First-principles data

Compound	Case	Functional	Remark	Passivation reaction energy (negative if exothermic) exchanging atoms with double hcp La and hcp Hf (Fermi level at mid-gap of amorphous HfO2) [eV]
oxygen vacancy (V_O) with adjacent lanthanum-for-hafnium substitution (2 La for 2 Hf) near the interface of amorphous SiO₂ with amorphous HfO₂	d_int = 2.7 Å (in a-HfO₂, from interface #1)	HISS	one site in one model; includes a wider rearrangement of the stack; a lower structure may be missing; a hybrid's energy for a metal is a doubtful reference; not checked against measurements	-0.11